Computed values

ErSi2 in Cmcm by DFT-r2SCAN => Fermi-level density of states 0.41 per eV per atom